Calculated properties

- wurtzite AlN, Fe_Al, charge +1, spin 2, about C3v symmetry, nucleus: Al with 4 N at 1.87 to 1.90 Å, 3.14 Å from the atom with the most spin, mean of 6 alike: r2SCAN on HSE06 geometries (remark: the isotropic part lacks core polarization) isotropic ²⁷Al hyperfine coupling a 4.48 MHz, axial ²⁷Al hyperfine coupling b (A∥ = a + 2b) 0.87 MHz
- θ-Al2O3 in No. 12, N_O-V_Al pair, charge 0, spin 1, on the Al site with 4 O at a mean 1.77 Å and the O site with 3 Al at a mean 1.83 Å, about Cs symmetry, nucleus: Al with 6 O at 1.89 to 1.98 Å, part of the defect, 3.75 Å from the atom with the most spin: PBEsol on HSE06 geometries (remark: the isotropic part lacks core polarization) isotropic ²⁷Al hyperfine coupling a -0.10 MHz, axial ²⁷Al hyperfine coupling b (A∥ = a + 2b) 0.35 MHz